Calculated properties

Crystal & Symmetry & System & Functional & Remark & Result & measured \\
\hline
In$_{6}$SbAs$_{5}$ & Cm & - & WC & - & calculated band gap E$_{g}$ 0.00 eV & - \\
HgCdBeSe$_{3}$ & P3m1 & - & PET-OMat-S (machine-learned potential) & without LO-TO splitting & highest-frequency Γ mode without LO–TO splitting 508 cm-1 & - \\
ordered Sc$_{0.25}$Ga$_{0.25}$Al$_{0.5}$N & Pmm2 & - & vdW-DF2 & doubtful & hole effective mass m$_{h}$* harmonically averaged over directions 0.961 m0 & - \\
Ni$_{5}$Fe & P$\bar{6}$2m & - & r2SCAN meta-GGA & - & density of states N(E) averaged over approximately E$_{F}$ ± 0.2 eV 0.914 states/eV per atom; DOS spin polarization near E$_{F}$ -68.93 %; largest local magnetic moment (spin contribution) 3.133 Bohr magnetons & - \\
ZrScSiGeAs$_{2}$ & Pmm2 & - & r²SCAN-L & - & cell volume per atom 18.7 Å3/atom & - \\
In$_{7}$Au$_{4}$Sb & P$\bar{4}$3m & - & PET-OMAD-S (machine-learned potential) & - & softest optical mode frequency at q = 0 (negative if unstable) 41.85 cm-1 & - \\
AlInMgO$_{4}$ & Imma & - & HSE06 hybrid DFT & - & calculated band gap E$_{g}$ 4.39 eV & - \\
KRbSe & F$\bar{4}$3m & - & r2SCAN meta-GGA & - & enthalpy of formation -1.27 eV/atom & - \\
Lu$_{2}$MgGeO$_{6}$ & R$\bar{3}$ & - & PET-OMat-S (machine-learned potential) & - & bulk modulus B$_{0}$ 121 GPa & - \\
TlIO3 & R3m & - & BEEF-vdW & - & cell volume per atom 20.8 Å3/atom & - \\
orthorhombic perovskite ZrSrO$_{3}$ & Pnma & - & mBEEF & doubtful: it includes the strain energy of another functional's geometry & enthalpy of formation -3.61 eV/atom & formation enthalpy -1767.3 kJ/mol (298 K) \\
ordered GaTe$_{0.5}$Se$_{0.5}$ & R3m & +3% biaxial strain parallel to (0001) & optB88-vdW & - & cell volume per atom 29.8 Å3/atom & - \\
ZnNiAgLa & R3m & - & HSE06 hybrid DFT & - & second-order elastic constant C$_{13}$ 51.56 GPa; second-order elastic constant C$_{33}$ 97.45 GPa; second-order elastic constant C$_{44}$ 21.06 GPa; ν (Hill average) 0.353; polycrystalline longitudinal sound velocity 3.713 km s⁻¹; transverse acoustic velocity v$_{T}$ in polycrystalline form 1.771 km s⁻¹ & - \\
GaZn$_{2}$Ti$_{3}$ & P4/mmm & +0.75% biaxial strain parallel to (001) & PET-OMat-S (machine-learned potential) & - & cell volume per atom 15.7 Å3/atom & - \\
AlAgTe$_{2}$ & P3m1 & - & r2SCAN meta-GGA & doubtful & static dielectric constant κ 28.2 & - \\
Ba2GaNbO6 & Fm-3m & -1.5% biaxial strain in the (111) plane & optB88-vdW & - & ΔE vs. the undeformed cell 6.960 meV per atom; average in-plane stress (tensile positive) -5.374 GPa & - \\